Calculated properties

formula & symmetry & system & theory & result & expt. \\
\hline
GeSe & No. 58 & - & r2SCAN+rVV10 & heat of formation -0.20 eV atom⁻¹ & GeSe (Pnma): formation enthalpy -50.3 kJ/mol (298.15 K) \\
CaV4O11 & Cmcm & (010) surface & r²SCAN & ionization potential (IP) 8.75 eV & - \\
Li3Sr2NbP4 & P-3m1 & - & r²SCAN & mass density 3.08 g/cm^3; energy above the convex hull of competing phases 25 meV/atom; crystal binding energy relative to isolated atoms 3.87 eV atom⁻¹ & - \\
Sr$_{4}$TiTa$_{3}$O$_{12}$ & No. 123 & - & r²SCAN & heat of formation -3.24 eV atom⁻¹ & - \\
Ca2Nd2O3N & R-3m & - & r²SCAN & transparency bandwidth above the lowest plasmon energy 1.15 eV; bandwidth of hyperbolic dispersion 1.28 eV; CIELAB chroma C*$_{ab}$ 25; perceptual lightness L* 62; CIELAB red–green component 6; b* color value (+ yellow, − blue) 25 & - \\
Fe$_{2}$PtSe$_{9}$ & No. 4 & - & r²SCAN & bulk modulus 45 GPa & - \\
Ru$_{2}$ZrSi & No. 225 & - & r²SCAN & volume 14.7 Å³ per atom & - \\
Li$_{3}$Ag$_{5}$Si$_{4}$P$_{8}$ & No. 1 & - & r²SCAN & bulk modulus 76 GPa & - \\
CoBO$_{3}$ & No. 167 & temperature: 300 & HSE06 & BTE-calculated κ$_{latt}$ in the direction of easiest heat flow at 300 K (DFT-HSE06) 73.51 W/(m·K); average lattice thermal conductivity without isotope scattering at 300 K from the Boltzmann transport equation using HSE06 71.73 W/(m·K); relative contribution of four-phonon processes to the scattering of heat-carrying modes at 300 K, from the Boltzmann transport equation with HSE06 2.0 %; Λ at κ$_{cum}$/κ$_{L}$ = 0.5 (HSE06 phonon BTE, 300 K) 130.8 nm; lattice contribution to the a-axis thermal conductivity at 300 K (HSE06 + BTE) 73.51 W/(m·K); BTE-calculated LTC along the b axis at 300 K using HSE06 73.51 W/(m·K) & - \\
TaRe2Mn & Fm-3m & - & r²SCAN & G-modulus 105 GPa; modulus of elasticity in tension 277 GPa & - \\
sulvanite-type Cu$_{3}$VTe$_{4}$ & - & - & r²SCAN & heat of formation -0.31 eV atom⁻¹ & - \\
Cs$_{2}$NaNiPd$_{2}$RhTe$_{6}$ & No. 12 & temperature: 300, bands: hse06, carriers: holes, doping: 19 & AMSET without the carriers' screening of phonons (r2SCAN's bands fitted to HSE06's, with spin-orbit coupling) & p-type carrier mobility at 300 K computed with AMSET 28 cm²/Vs; second-best-axis μ$_{p}$ at 300 K computed with AMSET 25 cm²/Vs; relative contribution of polar optical phonons to hole scattering in the pure crystal at 300 K 85 %; 1/τ$_{POP}$ (holes, pure crystal, 300 K) 60.0 per ps; hole drift mobility μ computed using AMSET at a carrier density of 10¹⁹ cm⁻³ and 300 K 20 cm²/Vs; AMSET electrical conductivity at 300 K for a hole concentration of 10¹⁹ cm⁻³ 32 S/cm & - \\
SrAcGaTiO$_{6}$ (102) & No. 129 & - & r²SCAN & γ$_{surf}$ 1.32 J/m2 & - \\
PtI$_{2}$ & No. 148 & - & Boltzmann equation in r2SCAN+rVV10 & r2SCAN BTE coherent share of κ$_{lat}$ at 300 K 4.64 %; lattice thermal conductivity anisotropy ratio κ$_{max}$/κ$_{min}$ at 300 K (BTE, r2SCAN) 1.15; r2SCAN BTE phonon thermal conductivity κ$_{ph}$ in the direction of poorest heat conduction at 300 K 0.73 W/(m·K); mean fractional phonon linewidth at T = 300 K from r²SCAN Boltzmann transport calculations 1.17 %; average κ$_{L}$ at 300 K (BTE, r2SCAN) 0.81 W/(m·K) & - \\
La$_{2}$BiV$_{2}$O$_{8}$(AsO$_{4}$) & No. 15 & - & r²SCAN & mass density 5.99 g/cm^3; crystal binding energy relative to isolated atoms 5.80 eV atom⁻¹ & - \\
Bi$_{2}$FeGaO$_{6}$ & No. 7 & - & harmonic phonons (r2SCAN+U, with PBEsol+U's Born charges) & lowest ω$_{opt}$(Γ) (r2SCAN+U, < 0 if imaginary) 53 cm^-1; highest zone-centre mode frequency from r²SCAN+U, neglecting LO–TO splitting 674 cm^-1; minimum phonon frequency over cell-doubling q-points calculated with r2SCAN+U (negative values indicate imaginary modes) 38 cm^-1; imaginary soft-mode frequency from r2SCAN with a Hubbard U correction (most negative value, 0 if none) 0 cm^-1; maximum phonon frequency (r2SCAN+U) 674 cm^-1; average phonon frequency (r2SCAN+U) 301 cm^-1 & - \\